Calculated properties

[r2SCAN] orthorhombic Hf₀.₅Zr₀.₅O₂ MIM structure (W(001) electrodes, O excess of 6.0 atoms/nm²), W atom (bonded to 1 O at 1.85 Å and 7 W at 2.66 to 3.20 Å; in the electrode's outer plane that the polarization points away from) in a stack (remark: one small model of the interface; the stack has a lower, rebuilt form): Bader charge of W (ground state) = 0.71 e
[r²SCAN on r²SCAN+rVV10 geometries] clean (110) surface of tungsten, surface W atom (bonded to 10 W, and to Cl of the adsorbate; level with the adsorbate-free surface's top heavy atom; one of 2 alike) beside reacted ClF3 (split into Cl (on W) and 3 × F (on W)), adsorption density 0.88 nm⁻² (remark: other products may be lower): Bader charge of W (ground state) = 0.14 e, Bader charge of W (with the core hole, counting its charge) = -0.43 e, range of the initial-state W 4f7/2 shifts over the like atoms (highest less lowest) = 0.11 eV
[r2SCAN] molybdenum carbide (Mo₂C) (space group #60), tungsten diffusion by exchange with a vacancy, substituting for Mo, with an Mo vacancy partner, cell setting a < c < b: Bader charge of W (at the transition state) = 0.97 e, magnetic moment of W (at the transition state) = 0.0 μB, relaxation volume (at the transition state) = -2.1 Å³, shortest W-C distance (at the transition state) = 2.06 Å, shortest W-Mo distance (at the transition state) = 2.54 Å
[r2SCAN] amorphous TaC with one Ta atom replaced by W, arithmetic mean over sites (remark: a learned potential made the glass): Bader charge of W = 1.04 e, Bader volume of W = 15.1 Å³, magnetic moment of W = 0.0 μB, distance from W to its nearest atom = 2.12 Å